the reaction 2 Ni(CH2CHCH2)Cp(g) + 2 SiHCl3(g) → Ni2Si(s) + 2 CpH(g) + SiCl2(g) + 3 C2H2(g) + 4 HCl(g); rev-vdW-DF2 (remark: this method missed its lab check, putting depositions too far uphill); ΔEel for the reaction 8.71 eV; Gibbs free energy change at 200 °C for gaseous reactants and products each at 1 bar 3.85 eV; Gibbs free energy change at 300 °C for gaseous reactants and products each at 1 bar 2.95 eV; Gibbs free energy change at 400 °C for gaseous reactants and products each at 1 bar 2.06 eV
the reaction Ni(iPr-amd)2(g) + Al(CH3)3(g) → NiAl(s) + HiPr-amd(g) + CH3CHCH2(g) + 5/3 CH3CCH(g) + CH3CN(g) + HCN(g) + 25/6 H2(g), HiPr-amd: N,N'-diisopropylacetamidine, iPr-amd: N,N'-diisopropylacetamidinate; RPBE//rev-vdW-DF2 (remark: this method missed its lab check, putting depositions too far uphill); ΔEel for the reaction 4.34 eV; Gibbs free energy change at 200 °C for gaseous reactants and products each at 1 bar -2.15 eV; Gibbs free energy change at 300 °C for gaseous reactants and products each at 1 bar -3.27 eV; Gibbs free energy change at 400 °C for gaseous reactants and products each at 1 bar -4.39 eV
the reaction SiH(CH3)3(g) → SiC(s) + H2(g) + 2 CH4(g); optB88-vdW//rev-vdW-DF2 (remark: not checked against measurements); ΔEel for the reaction -0.40 eV; Gibbs free energy change at 200 °C for gaseous reactants and products each at 1 bar -1.51 eV; Gibbs free energy change at 300 °C for gaseous reactants and products each at 1 bar -1.70 eV; Gibbs free energy change at 400 °C for gaseous reactants and products each at 1 bar -1.89 eV
reaction Ir(hfac)(CO)2(g) + CH3OH(g) + 7/2 O2(g) → Ir(s) + 3 CF2O(g) + 3 CO2(g) + 2 CO(g) + 3/2 H2(g) + H2O(g), hfac: hexafluoroacetylacetonate; r2SCAN+rVV10//rev-vdW-DF2 (remark: this method missed its lab check, putting depositions too far uphill); ΔEel for the reaction -12.07 eV; Gibbs free energy change at 200 °C for gaseous reactants and products each at 1 bar -15.96 eV; Gibbs free energy change at 300 °C for gaseous reactants and products each at 1 bar -16.68 eV; Gibbs free energy change at 400 °C for gaseous reactants and products each at 1 bar -17.39 eV
reaction Cu(acac)2(g) + 3 O3(g) → Cu(s) + 2 CH3C(O)CHO(g) + 2 CH2CO(g) + 3 O2(g) + H2O(g), acac: acetylacetonate; RPBE//rev-vdW-DF2 (remark: this method missed its lab check, putting depositions too far uphill); ΔEel for the reaction -6.35 eV; Gibbs free energy change at 200 °C for gaseous reactants and products each at 1 bar -9.93 eV; Gibbs free energy change at 300 °C for gaseous reactants and products each at 1 bar -10.62 eV; Gibbs free energy change at 400 °C for gaseous reactants and products each at 1 bar -11.30 eV
the reaction 13 Al(C2H5)3(g) + 5 Ni(CH2CHCH2)2(g) → Ni5Al3(s) + 10 Al(CH2CHCH2)(C2H5)2(g) + 19/2 C2H4(g) + 19/2 C2H6(g); RPBE//rev-vdW-DF2 (remark: this method missed its lab check, putting depositions too far uphill); ΔEel for the reaction -7.30 eV; Gibbs free energy change at 200 °C for gaseous reactants and products each at 1 bar -13.61 eV; Gibbs free energy change at 300 °C for gaseous reactants and products each at 1 bar -14.89 eV; Gibbs free energy change at 400 °C for gaseous reactants and products each at 1 bar -16.11 eV
the reaction MoF6(g) + 3/2 Si2H6(g) → Mo(s) + 3 SiF2(g) + 9/2 H2(g); optB88-vdW//rev-vdW-DF2 (remark: this method missed its lab check, putting depositions too far uphill); ΔEel for the reaction -1.90 eV; Gibbs free energy change at 200 °C for gaseous reactants and products each at 1 bar -5.38 eV; Gibbs free energy change at 300 °C for gaseous reactants and products each at 1 bar -6.04 eV; Gibbs free energy change at 400 °C for gaseous reactants and products each at 1 bar -6.70 eV
reaction Sc(Me-amd)Cp2(g) + 3/2 SiCl4(g) → ScSi(s) + 1/2 SiCl2(g) + 7 C2H2(g) + N2(g) + 5 HCl(g), Me-amd: N,N'-dimethylacetamidinate; RPBE//rev-vdW-DF2 (remark: this method missed its lab check, putting depositions too far uphill); ΔEel for the reaction 20.75 eV; Gibbs free energy change at 200 °C for gaseous reactants and products each at 1 bar 11.32 eV; Gibbs free energy change at 300 °C for gaseous reactants and products each at 1 bar 9.62 eV; Gibbs free energy change at 400 °C for gaseous reactants and products each at 1 bar 7.91 eV
reaction Ru(acac)2(CO)2(g) + 11/6 SiH3Cl(g) → RuSi(s) + 1/6 SiHCl3(g) + 2 CH3CHO(g) + 4/3 CH3CCH(g) + 2/3 SiCl2(g) + 4 CO(g) + 3 H2(g), acac: acetylacetonate; RPBE//rev-vdW-DF2 (remark: this method missed its lab check, putting depositions too far uphill); ΔEel for the reaction 6.07 eV; Gibbs free energy change at 200 °C for gaseous reactants and products each at 1 bar -0.72 eV; Gibbs free energy change at 300 °C for gaseous reactants and products each at 1 bar -1.98 eV; Gibbs free energy change at 400 °C for gaseous reactants and products each at 1 bar -3.22 eV
reaction 6 AlH3(N(CH3)3)(g) + WCl6(g) → W(s) + 6 AlCl(g) + 6 N(CH3)3(g) + 9 H2(g); optB88-vdW//rev-vdW-DF2 (remark: this method missed its lab check, putting depositions too far uphill); ΔEel for the reaction 4.24 eV; Gibbs free energy change at 200 °C for gaseous reactants and products each at 1 bar -5.39 eV; Gibbs free energy change at 300 °C for gaseous reactants and products each at 1 bar -7.25 eV; Gibbs free energy change at 400 °C for gaseous reactants and products each at 1 bar -9.12 eV
reaction Pt(acac)2(g) + 2 Al(CH3)3(g) → Pt(s) + 2 Al(acac)(CH3)2(g) + 1/2 C2H4(g) + CH4(g), acac: acetylacetonate; optB88-vdW//rev-vdW-DF2 (remark: this method missed its lab check, putting depositions too far uphill); ΔEel for the reaction -5.78 eV; Gibbs free energy change at 200 °C for gaseous reactants and products each at 1 bar -5.80 eV; Gibbs free energy change at 300 °C for gaseous reactants and products each at 1 bar -5.81 eV; Gibbs free energy change at 400 °C for gaseous reactants and products each at 1 bar -5.82 eV
reaction Co(acac)2(g) + CH3CH(CH3)OH(g) → Co(s) + CH3C(CH3)O(g) + 4 C2H4(g) + 2 CO2(g), acac: acetylacetonate; r2SCAN+rVV10//rev-vdW-DF2 (remark: this method missed its lab check, putting depositions too far uphill); ΔEel for the reaction 3.60 eV; Gibbs free energy change at 200 °C for gaseous reactants and products each at 1 bar -0.60 eV; Gibbs free energy change at 300 °C for gaseous reactants and products each at 1 bar -1.39 eV; Gibbs free energy change at 400 °C for gaseous reactants and products each at 1 bar -2.17 eV